Simulation summary

* amorphous SiO2 with 4.1 OH/nm², reaction WCl5 → WCl4* + Cl*, 1.45 nm² slab cell, gas phase at 10 Pa: transition-state theory on r2SCAN+rVV10 (remark: this method missed its lab check on sticking probabilities; one patch of a glass that a learned potential made; the slab has a lower form; with estimated vibrations) log₁₀ of the Arrhenius prefactor for the surface reaction starting from the adsorbed state, in s⁻¹, at 250 °C 13.6, log10 k_fwd (k_fwd in s⁻¹, adsorbed reactant) at 250 °C -15.6
* monoclinic HfO2 (space group P21/c), vacancy of O, charge -2, spin 1, on the O site with 4 Hf at a mean 2.20 Å, about C1 symmetry, nucleus: Hf with 6 O at 2.06 to 2.28 Å, 3.86 Å from the atom with the most spin: HSE06 hybrid DFT (remark: hardly checked against measurements for such a metal; the ground state is unsure; the orbital term is left out, and may be large; the isotropic part lacks core polarization) smallest-magnitude principal value of the ¹⁷⁷Hf hyperfine tensor 17.9 MHz, ¹⁷⁷Hf A-tensor eigenvalue of intermediate magnitude 21.9 MHz, ¹⁷⁷Hf A-tensor eigenvalue of largest magnitude 27.4 MHz
* amorphous In-Ga oxide (In:Ga = 3:1), O atom (bonded to 3 In at 2.08 to 2.21 Å), defect-free, quenched sample 2: r2SCAN meta-GGA (remark: such values missed their lab check; a learned potential made the glass) NQCC C_Q for ¹⁷O 5.08 MHz, asymmetry parameter η of the electric field gradient tensor 0.14
* tantalum monocarbide (TaC) (space group #225), F trapped at a vacancy of C, F adjacent to 6 Ta and 12 C: r2SCAN+rVV10 on rescaled r2SCAN geometries (remark: not checked against measurements) interstitial F–vacancy binding energy without zero-point correction (positive = attractive) 4.87 eV, trapping energy of interstitial fluorine at the vacancy (positive if trapping is favourable, including r2SCAN zero-point energy) 4.90 eV
* gas-phase reaction ZrCl3(OMe) → ZrCl3 + OMe: PBE0-D3(BJ) (remark: not checked against measurements) BDE at 298 K 466.5 kJ/mol, reaction entropy change at 298 K, 1 bar 163 J/(mol K)
* free-standing (01-11) film of 4 cation layers cut from hexagonal (P-3m1) La2O3, pristine surface, indexed using lattice parameters 3.9, 3.9 and 6.1 Å: HSE06 on r2SCAN+rVV10 geometries (remark: not checked against measurements; the k-mesh can miss a band edge) energy from the valence band maximum to the vacuum level (average of both surfaces) 5.64 eV, χ (mean of both faces) 1.06 eV, calculated bandgap energy (counting any surface states) 4.58 eV
* TS1 of Si(OH)3-NHSiH3 + H2O (silicon nitride cluster model, Si–N cleavage, H2SO4-assisted, aq.), 3 further explicit waters, etchant at 1 mol/L, its parts already together, associative path; at this point: Si-O forms: ωB97M-V/SMD//B3LYP-D4 bond order (Wiberg) of the Si–N linkage to the departing fragment 0.51, central Si atomic charge (IAO) 1.87 e, intrinsic atomic orbital (IAO) charge of the departing nitrogen -0.95 e, Wiberg index for the partially formed Si-O bond 0.21
* Ni/Si-terminated NiSi(111) with one Ni atom 0.3 Å below the surface replaced by Sb, c > a > b cell setting, Sb does not stay on the site when relaxed: BEEF-vdW on rescaled rev-vdW-DF2 geometries (remark: the same calculation in rev-vdW-DF2 missed its lab check on pure metals; reference state: metastable, as a structure with a displaced host atom lies over 1 eV lower) segregation energy E_seg with respect to the same type of site at a depth of 4.0 Å (negative if this site is favoured) -3.73 eV
* isolated neutral Rh–Te atom pair, lowest-energy electronic solution found, interaction potential in units of the bare nucleus–nucleus Coulomb energy: scalar-relativistic r2SCAN (remark: not checked against measurements) Coulomb screening factor for atoms 1.4 Å apart 0.00181, Coulomb screening factor for atoms 1.5 Å apart 0.00119, Coulomb screening factor for atoms 1.6 Å apart 0.000745, Coulomb screening factor for atoms 1.8 Å apart 0.000211, Coulomb screening factor for atoms 2 Å apart -5.23e-05, Coulomb screening factor for atoms 2.2 Å apart -0.000176
* gas-phase DEA reaction CH2FCF3 + e⁻ → CH2FCF2 + F⁻, parent molecule: 1,1,1,2-tetrafluoroethane: ωB97M-V//ωB97X-D3(BJ) (remark: not checked against measurements) thermochemical threshold Eth(0 K) 2.06 eV
* amorphous TiO2 with 4.1 OH/nm², reaction [C4H9S]* + Ti(NMe2)4 → NMe2* + [C4H9S]Ti(NMe2)3 (Ti(NMe2)4 = tetrakis(dimethylamido)titanium) at a full inhibitor layer of butanethiol (bound by BuSH + OH* → C4H9S* + H2O; 2.7 per nm²), less one molecule per cell,, cell footprint 1.46 nm²: HSE06-D3(BJ)//r2SCAN+rVV10 (remark: not checked against measurements; one patch of a glass that a learned potential made) ΔE, separated reactants → separated products 0.21 eV
* amorphous In-Ga-Zn oxide (In:Ga:Zn = 2:1:1), In atom (bonded to 5 O; 3.18 Å from the defect) at interstitial H (charge +1; as a hydroxyl; nearest metals Zn at 2.5 Å, In at 2.7 Å, In at 2.8 Å, In at 3.2 Å and In at 3.2 Å): LAK on r2SCAN geometries (remark: such values missed their lab check, which had only other elements; a learned potential made the glass) C_Q (e²qQ/h) of ¹¹⁵In -104 MHz
* amorphous In2O3, O atom (bonded to 4 In; 3.36 Å from the defect) at interstitial H (charge +1; as a hydroxyl; nearest metals In at 2.5 Å, In at 2.6 Å, In at 2.7 Å, In at 2.8 Å and In at 3.0 Å): r2SCAN meta-GGA (remark: not checked against measurements; a learned potential made the glass; without the cell's charged background, about 0.2 eV higher per unit of positive charge; with the core hole its sign may differ) initial-state oxygen 1s core-electron binding energy minus its mean value in the film without defects 0.17 eV, O 1s binding energy shift without final-state effects, relative to the same atom in the absence of the defect 0.12 eV
* substitutional N at the O site in amorphous InGaZnO4 quenched at 270 K/ps, where the host O had bonds of 1.88, 2.08, 2.28 and 2.36 Å to Ga, In, Zn and In, respectively: r2SCAN meta-GGA (remark: a learned potential made the glass; not checked against measurements, and a related check on crystals missed; a single hole may be bound too weakly; one site in one model; includes a lasting rearrangement of the glass) (+/0) thermodynamic transition level below the conduction band edge 1.14 eV, (+/0) thermodynamic transition level above the valence band edge 0.34 eV
* trigonal tellurium, chlorine on a lattice site (Cl_Te): r2SCAN+rVV10 nearest-neighbour Cl–Te distance, charge state +1 2.73 Å, off-center distance of the Cl dopant, charge state +1 0.69 Å, nearest-neighbour Cl–Te distance, charge state 0 2.55 Å, off-center distance of the Cl dopant, charge state 0 0.62 Å, nearest-neighbour Cl–Te distance, charge state -1 2.52 Å, off-center distance of the Cl dopant, charge state -1 0.74 Å
* bare Rh(111), C atom (bonded to 3 H and Si; one of 3 alike) of intact adsorbed SiMe3Cl, coverage 1.01 per nm²: r2SCAN ΔSCF on r2SCAN+rVV10 geometries (remark: its lab check passed, but had no case like this; at best metastable, as a reacted form is lower; the hole is probably overscreened in this small cell) binding energy Eb of the carbon 1s level with respect to the Fermi energy after calibration to one experimental line 284.08 eV